DFT results

We ran PBEsol on Ra2CaMoO6 in Fm-3m and found that its ρ is 7.59 g/cm3. When CaCuSeF in P4/nmm, tetragonal is calculated with r2SCAN, the ΔHf is -2.22 eV atom⁻¹. When CrO(OH) in Cmc2₁, orthorhombic is calculated with r2SCAN+rVV10, the theoretical band gap Eg is 2.36 eV. Measurements on CrO(OH) (phase not stated) find an optical gap of 3.0 eV (n-type inner layer of passive film on Cr, pH 8.5 buffer, photocurrent spectroscopy). When SrHg₂Bi in Cmcm, orthorhombic is calculated with r2SCAN, the net spin moment is 0.00 μB/atom. We ran r2SCAN on NiZrF6 in Fm-3m and found that its ρ is 3.43 g/cm3, its E_compound − E_competing phases is 25 meV per atom and its atomisation energy per atom is 5.30 eV atom⁻¹. We ran HSE06 on LiCu₃TiS₄ in P-43m, cubic and found that its theoretical smallest valence-to-conduction band separation at the same k-point is 3.03 eV. We ran r2SCAN+U+rVV10 on Fe₂VO₄ in Imma, orthorhombic and found that its largest atomic magnetic moment is 3.70 μ_B, its magnetization is 0.16 T and its energy gain of the FM state over the most stable alternative spin configuration is -147 meV per magnetic atom. Measurements on Fe2VO4 (spinel, Fd-3m) find a saturation moment per atom of 0.103 μB (4.2 K, at 11 kG, vibrating coil magnetometer). When HgAuSBr in Pbcm, orthorhombic is calculated with r2SCAN+rVV10, the V/N is 28.3 Å³/atom. We ran r2SCAN on LiMnVS₃ in R3c, rhombohedral and found that its V/N is 15.8 Å³/atom. When RbLiMoO4 in Cc is calculated with HSE06, the net spin moment is 0.00 μB/atom. When NaSbO₂ in C2/c, monoclinic is calculated with r2SCAN, the ΔHf is -1.62 eV atom⁻¹. We ran r2SCAN+rVV10 on Cs₂O in P2₁/c, monoclinic and found that its net spin moment is 0.00 μB/atom. When Rb₃Ag₃Sb₂ in R-3m, rhombohedral is calculated with HSE06, the ΔHf is -0.40 eV atom⁻¹. We ran r2SCAN on CsMnCrSe₂ in I-4m2, tetragonal and found that its net spin moment is 0.00 μB/atom. When K₂MoF₆ in P-3m1, trigonal is calculated with r2SCAN+U, the ρ is 3.53 g/cm3 and the E_compound − E_competing phases is -33 meV per atom. We ran r2SCAN on Be₂(BO₃)F·H₂O in P1, triclinic and found that its net spin moment is 0.00 μB/atom. When CeNBr in P4/nmm, tetragonal is calculated with r2SCAN, the ρ is 5.92 g/cm3 and the atomisation energy per atom is 5.33 eV atom⁻¹. We ran r2SCAN on TlAg3O3 in P21/c and found that its V/N is 15.3 Å³/atom. We ran r2SCAN on W4CoSi in I422 and found that its ΔHf is -0.06 eV atom⁻¹. When RbInSn₂ in P2₁2₁2₁, orthorhombic is calculated with HSE06, the theoretical smallest valence-to-conduction band separation at the same k-point is 0.75 eV. We ran r2SCAN on CsAsS2 in C2/c and found that its ρ is 3.21 g/cm3 and its atomisation energy per atom is 3.12 eV atom⁻¹. We ran r2SCAN on Fe₈Rh₃Al in Pmmm, orthorhombic and found that its ρ is 8.63 g/cm3, its E_compound − E_competing phases is 12 meV per atom, its atomisation energy per atom is 5.06 eV atom⁻¹ and its total density of states (TDOS) at EF is 0.43 per eV per atom. We ran r2SCAN+rVV10 on Cs3Co2Al4F21 in Cmcm and found that its largest atomic magnetic moment is 3.02 μ_B, its magnetization is 0.00 T and its energy gain of the FM state over the most stable alternative spin configuration is -26 meV per magnetic atom. We ran r2SCAN on KTl₂YF₆ in Fm-3m, cubic and found that its theoretical band gap Eg is 5.10 eV.